Computed values

| compound | system | functional | remark | result |
|---|---|---|---|---|
| LaPd5 on 3C-SiC(001) | - | r2SCAN with HSE06 band edges | this method failed its lab check | n-type Schottky barrier 0.70 eV; p-type Schottky barrier 1.52 eV |
| Fe₃Al₂Si₃ (001) with a TaN (10-10) (P-6m2) overlayer | - | r2SCAN+rVV10 with HSE06 band edges | this method failed a lab check: a barrier's change between two metals on one substrate | n-type Schottky barrier 0.87 eV; p-type Schottky barrier 0.13 eV |
| RhTe2 on GaN(0001) | - | r2SCAN with HSE06 band edges | this method failed its lab check | n-type Schottky barrier 0.42 eV; p-type Schottky barrier 2.74 eV |
| SnO₂ (100) with a ThSe (100) overlayer | - | r2SCAN+rVV10 with HSE06 band edges | this method failed a lab check: a barrier's change between two metals on one substrate | n-type Schottky barrier -0.76 eV; p-type Schottky barrier 3.61 eV |
| KAs (001) with a Nb₃B₂ (100) overlayer | - | r2SCAN+rVV10 with HSE06 band edges | this method failed a lab check: a barrier's change between two metals on one substrate | n-type Schottky barrier 0.94 eV; p-type Schottky barrier 0.40 eV |
| Fe₃Si deposited on Si (100), with segregated Se | - | r2SCAN with HSE06 band edges | this method failed its lab check | n-type Schottky barrier 0.57 eV; p-type Schottky barrier 0.55 eV |
| AlP (110) with a Hf₂Si (001) overlayer | - | r2SCAN+rVV10 with HSE06 band edges | this method failed a lab check: a barrier's change between two metals on one substrate | n-type Schottky barrier 0.87 eV; p-type Schottky barrier 1.40 eV |
| Au5Sn on InAs(110) | - | r2SCAN with HSE06 band edges | this method failed its lab check | n-type Schottky barrier -0.25 eV; p-type Schottky barrier 0.50 eV |
| Zr₃GeO₈ (101) with a Cr₂AlC (0001) overlayer | - | r2SCAN+rVV10 with HSE06 band edges | this method failed a lab check: a barrier's change between two metals on one substrate | n-type Schottky barrier 1.31 eV; p-type Schottky barrier 4.41 eV |
| Cl in an interstitial site at the interface between MoSi₂(001) and the Si(110) substrate | 1.59×10¹⁴ cm⁻² | r2SCAN | another sort of site lies lower; a lone dopant may differ; an idealized interface; this method failed its lab check | electron Schottky barrier height 0.33 eV; hole barrier height 0.45 eV |
| Fm-3m YP(100) on P-4m2 AlInP2(001) [zincblende (100)] | - | r2SCAN+rVV10 with HSE06 band edges | this method failed a lab check: a barrier's change between two metals on one substrate | n-type Schottky barrier 1.70 eV; p-type Schottky barrier 0.49 eV |
| 1L-WSSe (Se side down)/Ni (111) interface | - | r2SCAN+rVV10 with HSE06 band edges | this method failed a lab check: a barrier's change between two contacts, against spectra | n-type Schottky barrier 0.905 eV; p-type Schottky barrier 1.025 eV |
| Ba₃V₂O₈ (01-12) with a cubic TaN (100) overlayer | - | r2SCAN+rVV10 with HSE06 band edges | this method failed a lab check: a barrier's change between two metals on one substrate | n-type Schottky barrier 0.55 eV; p-type Schottky barrier 4.79 eV |
| P63/mmc Ru(10-10) on Fmmm Cs2P3(111) | - | r2SCAN+rVV10 with HSE06 band edges | this method failed a lab check: a barrier's change between two metals on one substrate | n-type Schottky barrier 0.53 eV; p-type Schottky barrier 0.86 eV |
| cubic ZnS (110) with a Re (10-11) overlayer | - | r2SCAN+rVV10 with HSE06 band edges | this method failed a lab check: a barrier's change between two metals on one substrate | n-type Schottky barrier 0.68 eV; p-type Schottky barrier 2.72 eV |
| interface between Pt (111) and YF₃ (111) | - | r2SCAN+rVV10 with HSE06 band edges | - | n-type Schottky barrier 5.26 eV |